## (010)-oriented orthorhombic WTa surface (Cmmm), 4.6 Å thick
RPBE results
density of states within about 0.2 eV of the Fermi level: 1.277 states/eV per atom

## (001)-oriented orthorhombic NiGe surface, 5.7 Å thick
GGA-PBEsol results
density of states within about 0.2 eV of the Fermi level: 0.565 states/eV per atom

## monoclinic TaVTe4 (P2/m)
PBE+D3(BJ) results
density of states within about 0.2 eV of the Fermi level: 0.549 states/eV per atom
spin polarisation near the Fermi level: 13.06 %
largest spin moment on one atom: 1.260 μB

## WMo (Cmmm), (010) surface, 4.5 Å film
GGA-PBE results
density of states within about 0.2 eV of the Fermi level: 1.029 states/eV per atom